First-principles data

crystal & space group & system & method & remark & top zone-centre optical mode [cm-1] \\
\hline
molybdenum disulphide & - & 2D sheet, +3% uniaxial strain along a shortest lattice vector, other dimensions held & PW91 & without LO-TO splitting & 449 \\
TaVWC3 & Imm2 & - & MACE-MPA-0 (machine-learned potential) & without LO-TO splitting & 631 \\
InBNP & P3m1, #156 & - & PBEsol & without LO-TO splitting & 928 \\
strontium chloride & Pnnm, #58 & on the lattice of CaCl2 & PBEsol & without LO-TO splitting & 261 \\
MgCuSSe & Pmm2, #25 & - & PET-OMat-S (machine-learned potential) & without LO-TO splitting & 341 \\
CuCoAl & Pmmm & - & PET-OMat-S (machine-learned potential) & without LO-TO splitting & 415 \\
Ta$_3$NbC$_4$ & Pm$\bar{3}$m, #221 & - & PBE & without LO-TO splitting & 598 \\
VSnS$_4$ & P$\bar{3}$m1, #164 & - & PBE+D3(BJ) & without LO-TO splitting & 378 \\